Cu3Re4O12 (Im-3)
functional: r2SCAN+U
elastic shear modulus: 97 GPa
modulus of elasticity: 257 GPa